Computed values

GaAl₂CrO₆ (space group No. 146) by r2SCAN+U -> ρ 4.97 g cm⁻³, E_compound − E_competing phases 13 meV/atom
CsKH₂ (space group No. 129) by r2SCAN+rVV10 -> total magnetic moment per atom 0.0 μ_B/atom
V₃Mn₃BeGe₂ (space group No. 189) by r²SCAN -> V/N 13 Å^3/atom
CeSbSe (space group No. 129) by r²SCAN -> ρ 6.88 g cm⁻³
AcTiTaO6 (space group P-31c) by HSE06 -> calculated lowest direct bandgap 5.31 eV, ρ 7.24 g cm⁻³, E_compound − E_competing phases -26 meV/atom
GdFeF6 (space group R-3) by r2SCAN+U -> ρ 4.26 g cm⁻³, E_compound − E_competing phases 74 meV/atom
Fe₂NiIrPt (space group No. 99) by r²SCAN (remark: the magnetic order is undecided) -> largest atomic magnetic moment 3.36 μB, net magnetization 0.11 T, modulus of the electron spin polarization P(E_F) 1 %, energy of the lowest non-ferromagnetic order relative to the ferromagnetic state -30 meV per magnetic atom
demicheleite-(I) (BiSI) by DD-r2SCANH with spin-orbit coupling -> DD-r²SCANH direct–fundamental gap difference E_g,dir − E_g 0.04 eV
K₂AuO (space group No. 58) by HSE06 -> calculated band gap 2.5 eV
CoGa₂Se₄ (space group No. 82) by r²SCAN -> total magnetic moment per atom 0.0 μ_B/atom
Zr₂CoAs (space group No. 11) by r²SCAN -> ρ 7.47 g cm⁻³, cohesion energy 5.56 eV/atom, density of states at the Fermi level 0.65 per eV per atom
Pd2Se3S (space group P21) by optB88-vdW -> V/N 22 Å^3/atom